First-principles data

DFT (r2SCAN) predicts that Sc5Si3 (P63/mcm) (at 300 K) has a phonon frequency below which 50% of the heat is carried of 85 1/cm and a phonon frequency below which 90% of the heat is carried of 188 1/cm.

r2SCAN+U predicts that B2FeO6Sn (P-1, #2) (at 600 K) has a phonon frequency below which 50% of the heat is carried of 92 1/cm and a phonon frequency below which 90% of the heat is carried of 240 1/cm.